First-principles data

Ta₄Co₆RhCu [Cm] / PBEsol / average distance from the Rh site to its 12 nearest neighbors 2.609 Å